DFT results

Calculations on MgCu3O4 in Pm-3m with DFT (PBEsol) (remark: doubtful: the cell and its end members may not have kept one structure) yield an E_mix (ref. MgO and CuO, both Fm-3m) of -23.88 meV per atom.